Simulation summary

Calculations on ZrAgSn intermetallic in No. 62 with DFT (r2SCAN) yield an unscreened free-electron (Drude) plasma energy of 2.76 eV, an unscreened plasma energy (minimum over polarisation directions) of 2.06 eV, a lowest-energy plasmon of 13.93 eV, a solar absorptance αs (opaque) of 49 %, a T_lum (film thickness 10 nm) of 26 % and a spectral extent of optical hyperbolicity of 0.00 eV.

Calculations on the calcium nickel copper antimonide Ca3Ni2Cu2Sb4 in No. 164 with DFT (r2SCAN) yield an unscreened free-electron (Drude) plasma energy of 3.19 eV, an unscreened plasma energy (minimum over polarisation directions) of 0.60 eV, a lowest-energy plasmon of 13.84 eV, a solar absorptance αs (opaque) of 57 %, a T_lum (film thickness 10 nm) of 41 % and a spectral extent of optical hyperbolicity of 0.58 eV.